Simulation summary

Compound, Symmetry, System, Method, Remark, Result, observed
GeSiO4, Cmmm, -, revTPSS, doubtful: it includes the strain energy of another functional's geometry, heat of formation -2.22 eV/atom, -
Co₂ZrWO₈, "Amm2, no. 38", -, LDA+U, not the ground state, highest spin moment of any atom 3.010 μ_B, -
Si₃C₂Ge, "Cm, no. 8", -, PBE+D3, -, volume per atom 13.1 A^3/atom, -
Sr₂CP₂Cl₂, "C2/m, no. 12", "(001) biaxial strain, ε = -2%", GGA-PBE, -, a 8.584 Å; b 5.117 Å; lattice parameter c 8.975 Å; volumetric mass density 2.794 g/cm3; nearest-neighbor distance averaged over all atoms 2.391 Å; shortest bond length from P to its first coordination sphere 1.643 Å, -
Gd₂Ir₁₅Au₂, "R-3m, no. 166", -, PBE+U, -, heat of formation -0.07 eV/atom, -
indium phosphide, -, -, optB88-vdW, -, calculated minimum direct energy gap 0.319 eV, band gap 1.35 eV (300 K)
AlTaO4, Cmc21, -, MACE-MPA-0+D3(BJ) (machine-learned potential), -, heat of formation -2.90 eV/atom, -
SrCa₆Cd, "P4/mmm, no. 123", "(001) biaxial strain, ε = +0.8%", GGA-PBEsol, -, volume per atom 37.7 A^3/atom, -
Zn₂SSe, "R3m, no. 160", +1.2% axial strain in the [0001] direction, SevenNet-0 (machine-learned potential), -, volume per atom 22.0 A^3/atom, -
SnTiS4, P-3m1, -, PET-OMAD-S+D3(BJ) (machine-learned potential), -, lowest optical phonon frequency at Γ (imaginary shown as negative) 44.93 cm-1, -
SnHg₃Se₂Te₂, "Pm, no. 6", -, rVV10, -, "⟨d_NN⟩ (Hg site, 3-fold coordination) 3.006 Å", -
Ga₈P₃As₂Sb₃, "Pm, no. 6", -, DFT-LDA, -, calculated bandgap energy 0.20 eV, -
Zn₂HfSnO₆, "R3, no. 146", "(0001) biaxial strain, ε = +2%", HSE06@PBE, -, calculated minimum direct energy gap 4.358 eV, -
BiGaO₃, "R3c, no. 161", -, GGA-PBE, doubtful: it includes the strain energy of another functional's geometry, energy relative to the Pm-3m phase -163.1 meV per atom, -
Cs₃BrI₂, "C2/m, no. 12", -, PET-OMAD-S (machine-learned potential), -, heat of formation -1.73 eV/atom, -
8H-SiC, P63mc, -0.8% uniaxial strain along [1-100], PET-MAD-S 1.6+D3(BJ) (machine-learned potential), -, "strain energy 0.817 meV per atom; σ (uniaxial, tension positive) -3.334 GPa", -